DFT results

We ran r2SCAN+D3(BJ) on S3 Sr1 (#113) and found that its atomic volume is 22.0 A^3/atom. We ran Stillinger-Weber (force field) on S2 Se1 Te3 Zn6 (#156) and found that its atomic volume is 24.7 A^3/atom. When Ag2 F6 U1 (#189) is calculated with DFT-HSE06, the atomic volume is 14.3 A^3/atom. When C12H18Cd2Cl4N6Se2 (#2) is calculated with HSE06+D3(BJ), the atomic volume is 12.2 A^3/atom. When Ba1 Cd2 Pd1 (#63) is calculated with DFT-r2SCAN, the atomic volume is 26.4 A^3/atom. When Au8 Hf1 Ti1 Zn6 (#65) (ε_[100] = +2.4%, uniaxial) is calculated with MACE-MPA-0 (machine-learned potential), the atomic volume is 16.7 A^3/atom. When Nb2 Ni1 Ta1 W4 (#12) (biaxial ε∥ = -1%, (001) plane) is calculated with DFT-r2SCAN, the atomic volume is 15.9 A^3/atom. We ran rVV10 on TaNbI6Br2 (C2) (-1.5% uniaxial strain along [010]) and found that its atomic volume is 34.3 A^3/atom. When Ni1 Pd1 Pt1 Te6 (#149) is calculated with DFT-PBEsol, the atomic volume is 23.4 A^3/atom. We ran DFT-PBEsol on NbRuCo4 (F-43m) (+1.5% biaxial strain in the (111) plane) and found that its atomic volume is 12.1 A^3/atom. We ran PET-OMat-S (machine-learned potential) on As3 Ge2 Hg2 P1 (#5) (biaxial ε∥ = +1%, (001) plane) and found that its atomic volume is 26.1 A^3/atom. When Au1 V4 (#69) is calculated with PET-OMat-S (machine-learned potential), the atomic volume is 14.4 A^3/atom.